1. amorphous Zn₂₆.₈In₁₈.₆O₅₄.₆: r²SCAN (remark: a learned potential made the glass) static dielectric constant 14.004
2. amorphous Hf₂₃.₁Zr₆.₅Ti₂.₄Sr₂O₆₆: r²SCAN (remark: a learned potential made the glass) static dielectric constant 22.174